Computed values

1. Al1 In2 N8 Sc2 Y3 (space group P2/m, monoclinic): HSE06 (remark: doubtful: it includes the strain energy of another functional's geometry) alloy formation enthalpy from the P2/m parent compounds Y3Sc3In2N8 and Y3Al3In2N8 13.12 meV per atom